ZrTiGe₂O₈ [#82] by TM (remark: doubtful) -> electron effective mass 6.92 mₑ
ZnSb2SeSCl2 [Cm] by HSE06 -> electron effective mass 0.30 mₑ
ilmenite AgSbO₃ [#148] by TASK -> electron effective mass 0.30 mₑ
NbI₅ [#2], at 2 GPa by r2SCAN+D3(BJ) -> electron effective mass 1.36 mₑ
Y2CuAgSe4 [C2/m], C2/m order with 100% unlike pairs by PBEsol -> electron effective mass 0.39 mₑ
NaNbO₃ [#221], at 8 GPa by v2-sregTM (remark: doubtful) -> electron effective mass 0.40 mₑ
Sr₂Ca₂Sb₂Te [#139] by MS1 -> electron effective mass 0.14 mₑ
Mg₃Ga₂O₆ [#160], in the Mg₃In₂O₆ lattice by LMBJ -> electron effective mass 0.42 mₑ
CsScSe₂ [#15] by LDA -> electron effective mass 1.51 mₑ
C₂P₂O₆Te₂ [#15], at 6 GPa by r²SCAN -> electron effective mass 0.72 mₑ
Ga₂Se₃ [#169], +0.5% biaxial strain parallel to (101̄0) by PBEsol -> electron effective mass 0.12 mₑ
3R-CuInO₂ by HSE06 -> electron effective mass 0.46 mₑ
3R-MoSe2 [R3m], +2% uniaxial strain along [0001], other dimensions held by HSE06+D3 -> electron effective mass 0.55 mₑ; vs measured: MoSe2 (P63/mmc): electron mass = 0.8 m_e (monolayer)
GaSeS [#53] by TASK -> electron effective mass 1.01 mₑ
Ga2SeS [P2/m], +1% uniaxial strain along [010], other dimensions held by PBEsol (remark: doubtful) -> electron effective mass 0.37 mₑ
CaMg2Hg3O6 [C2/m] by PBEsol (remark: doubtful) -> electron effective mass 0.51 mₑ
BaPb₃S₄ [#123] by r²SCAN -> electron effective mass 0.20 mₑ
CsSnPBr₆ [#149] by vdW-DF-cx -> electron effective mass 0.77 mₑ
CdSiN2 [I-42d], +2.4% biaxial strain in the (001) plane, other dimensions held by HSE06 -> electron effective mass 0.31 mₑ
KZnCoH₆ [#149], at 10 GPa by TASK -> electron effective mass 1.19 mₑ
Na₂H₄InO₄Br [#129] by HSE06 -> electron effective mass 0.43 mₑ
C₅H₄Cl₂OS₂ [#15] by r2SCAN+D3(BJ)-ATM -> electron effective mass 1.77 mₑ
Mg₂SbN₃ [#15] by PBEsol -> electron effective mass 0.20 mₑ
PbGe2Cl6 [C2/m], -2% uniaxial strain along [100] by optB88-vdW -> electron effective mass 0.51 mₑ